Task: estimate the r2SCAN meta-GGA result for Ge4SO7 [R3].
Answer: mean electron mass 0.24 m_e

Task: estimate the DFT (PBEsol) result for Cd1 Hg1 S1 Se1 [P3m1] (-0.8% biaxial strain in the (0001) plane).
Answer: lowest optical phonon at the zone centre (negative if imaginary) 27.94 cm⁻¹

Task: estimate the r2SCAN meta-GGA result for C3 N6 Y2 [C2/m] (-2.4% biaxial strain in the (001) plane).
Answer: lattice constant a 13.95 Å, lattice constant b 3.684 Å, lattice constant c 5.264 Å, density 3.672 g/cm³, mean distance to the nearest neighbour 1.424 Å and shortest distance from C to its first shell of neighbours 1.207 Å

Task: estimate the HSE06 hybrid DFT result for TaCo [P4/mmm] (on the lattice of TaPd).
Answer: computed band gap 0.0 eV

Task: estimate the DFT (PBEsol) result for Al2 Mn1 Ta1 [P4/mmm] (on the lattice of VMnAl2).
Answer: density of states within about 0.2 eV of the Fermi level 0.534 states/eV per atom, spin polarisation near the Fermi level -18.38 %, shear modulus (Hill average) 79.20 GPa, Young's modulus (Hill average) 209.6 GPa, elastic constant C11 447.8 GPa and elastic constant C12 81.75 GPa

Task: estimate the r2SCAN meta-GGA result for Co1 O6 Pd1 Sr1 [P-31m] (+2% uniaxial strain along [0001]).
Answer: computed band gap 0.0 eV

Task: estimate the r2SCAN meta-GGA result for Ni2 Si1 V1 [P2$_{1}$/m] (at 5 GPa).
Answer: density of states within about 0.2 eV of the Fermi level 0.610 states/eV per atom

Task: estimate the rev-vdW-DF2 result for Nb2SnReSe8 [Cm] (+0.75% uniaxial strain along [010]).
Answer: energy relative to the unstrained cell 0.279 meV/atom and uniaxial stress, positive in tension 0.719 GPa

Q: What does r²SCAN+D3(BJ) give for Nb2 Se8 Ta1 W1 [Pmm2]?
A: The bulk modulus is 49 GPa.

Q: What does optPBE-vdW give for S1 Se2 Sn2 Te1 Zn2 [P3m1] (at 2 GPa)?
A: The volume is 27 Å³/atom.

Task: estimate the DFT (PBEsol) result for As2 Pb1 Si1 [I-42d].
Answer: density of states within about 0.2 eV of the Fermi level 0.049 states/eV per atom

Q: What does DFT (PBEsol) give for Y6Ir4AgAu [I4/mmm]?
A: The bulk modulus is 114 GPa.

Task: estimate the GAM result for MoCo3Si4 [R3].
Answer: density of states within about 0.2 eV of the Fermi level 0.800 states/eV per atom

Task: estimate the HSE06+BSE result for Se1 Sn1 [I4/mmm] (on the lattice of PbSe).
Answer: median energy of the optical transitions 2.341 eV

Q: What does DFT (PBEsol) give for PbSbSe2I [C2/m]?
A: The volume is 31 Å³/atom.

Q: What does DFT (PBEsol) give for Pd5NiGe4 [Pm]?
A: The mean distance from the Pd site to its 11 nearest neighbours is 2.793 Å.